Calculated properties

| compound | space group | case | functional | V/N [Å³ per atom] |
|---|---|---|---|---|
| InBPAs | Pmm2 | - | DFT (r2SCAN) | 19 |
| tetragonal La₅Ag intermetallic | P4/mmm, #123 | +1% biaxial strain parallel to (110) | MS-B86bl | 34 |